DFT results

When Sr₂CN₂F₂ in P3̄m1 is calculated with DFT (PBEsol) (remark: doubtful), the hole mass (harmonic mean over directions) is 6.091 m_e.
We ran rev-vdW-DF2 on In₂AlPAs₂ in Cm and found that its hole mass (harmonic mean over directions) is 0.092 m_e.
When KSeO2Br in P21/m is calculated with MGGAC (remark: doubtful), the hole mass (harmonic mean over directions) is 0.633 m_e.
When GeAlGaO₄ in Cc is calculated with r²SCAN+rVV10, the hole mass (harmonic mean over directions) is 1.989 m_e and the energy of mixing from GeGa2O4 and GeAl2O4 in the Ama2 structure is 2.709 meV/atom.
We ran DFT (r2SCAN) on Cs₂Rb₂IBr₃ in Cm (remark: doubtful) and found that its hole mass (harmonic mean over directions) is 2.061 m_e.
When K₂CaSnS₄ in P2/m is calculated with DFT (PBEsol), the hole mass (harmonic mean over directions) is 0.554 m_e, the shear modulus (Hill average) is 25.08 GPa, the Young's modulus (Hill average) is 62.58 GPa, the Poisson's ratio (Hill average) is 0.248 and the longitudinal speed of sound in a polycrystal is 4.928 km/s.
When Li₂AlInSe₄ in I4̄ is calculated with DFT (PBEsol), the hole mass (harmonic mean over directions) is 0.579 m_e, the shear modulus (Hill average) is 15.04 GPa, the Young's modulus (Hill average) is 39.62 GPa, the elastic constant C11 is 48.22 GPa and the elastic constant C12 is 25.86 GPa.
When KScZr₂O₆ in Imm2 is calculated with DFT (PBEsol), the hole mass (harmonic mean over directions) is 1.221 m_e.